crystal	space group	system	theory	remark	formation energy per atom [eV per atom]	lab value
monoclinic ordered In0.5Ga0.5S0.125Se0.875	No. 6	-	PBE+D3(BJ)	-	-0.50	-
monoclinic HfZr4Ti2N7	No. 8	-	SevenNet-l3i5 (machine-learned potential)	-	-1.71	-
trigonal ZrSc3InGa	No. 156	-	MACE-MPA-0 (machine-learned potential)	-	-0.39	-
orthorhombic PtNiGe2	No. 31	-	PET-OMat-S (machine-learned potential)	-	-0.36	-
Pb2SSe	R-3m	-	PBE	-	-0.56	-
NaAgO	F-43m	-	SevenNet-l3i5 (machine-learned potential)	-	-0.53	-
monoclinic MgSb2	No. 11	-	PET-MAD-S 1.6 (machine-learned potential)	doubtful: it relaxed to a cell whose proportions differ from the given one's by over 8%	-0.11	-
cubic ordered CdSe0.75S0.25	No. 215	-	r2SCAN	-	-0.76	-
orthorhombic ordered Sn0.5Ge0.25Si0.25N	No. 28	-	SevenNet-0 (machine-learned potential)	-	-0.18	-
orthorhombic Y3Sc3FeSb2	No. 38	-	PBEsol	-	-0.62	-
orthorhombic ordered TaGe0.5Si1.5	No. 38	-	PET-OMat-S (machine-learned potential)	-	-0.32	-
Mo3Te2Se4	-	two-dimensional (2D) nanosheet	r2SCAN	doubtful: it includes the strain energy of another functional's geometry	-0.57	-
AlHf2NbO8	I-4	-	PBEsol	-	-3.28	-
orthorhombic CoNiGeSi	No. 25	-	r2SCAN	-	-0.19	-
orthorhombic MnVO4	No. 65	-	PBEsol	-	-2.04	-
rhombohedral Ga3P3H2	No. 160	-	PBE+D3(BJ)	-	-0.21	-
Bi2Sb4Te9	Cm	-	PBEsol+D3(BJ)	doubtful: it includes the strain energy of another functional's geometry	-0.11	-
monoclinic TiW4	No. 12	-	PW91	-	-0.08	-
triclinic La3Y3TaNbO14	No. 1	-	PBE	doubtful: it includes the strain energy of another functional's geometry	-3.36	-
rhombohedral AlGaO3	No. 161	-	SevenNet-l3i5 (machine-learned potential)	-	-2.41	-
trigonal Ti3CrFe4S8	No. 164	-	RPBE	doubtful: it includes the strain energy of another functional's geometry	-0.81	-
rhombohedral ordered In0.5Ga0.5Se0.5Te0.5	No. 160	-	revPBE+D3(BJ)	doubtful: it includes the strain energy of another functional's geometry	-0.35	-
orthorhombic In2AlP2Sb	No. 44	-	PBE	doubtful: it includes the strain energy of another functional's geometry	-0.21	-
3R-NbS2	No. 160	two-dimensional (2D) nanosheet, 1-layer	r2SCAN+rVV10	-	-1.20	-
β-PbO	-	-	r2SCAN	doubtful: it includes the strain energy of another functional's geometry	-1.33	formation enthalpy = -217 kJ/mol (β, orthorhombic)
triclinic ordered Al0.625In0.125Ga0.25P0.75As0.25	No. 1	-	PBEsol	-	-0.45	-
WVO4	Cmmm	-	RPBE	doubtful: it includes the strain energy of another functional's geometry	-2.05	-
Mg10InAs	Amm2	-	PBE+D3(BJ)	doubtful: it includes the strain energy of another functional's geometry	-0.06	-
AlGa3B2P6	Pm	-	PW91	doubtful: it includes the strain energy of another functional's geometry	-0.26	-
monoclinic InAlGa4N6	No. 8	-	PET-MAD-S 1.6 (machine-learned potential)	-	-0.71	-
orthorhombic HfZrS3O	No. 38	-	TPSS	doubtful: it includes the strain energy of another functional's geometry	-1.94	-
hexagonal BN	No. 187	-	PET-OMat-S (machine-learned potential)	doubtful: it includes the strain energy of another functional's geometry	-1.32	BN (hexagonal, P63/mmc): formation enthalpy = -254.4 kJ/mol (298 K)